First-principles data

YRu3AlSn [#194] / DFT (PBEsol) / mean atomic volume 17.9 Å^3/atom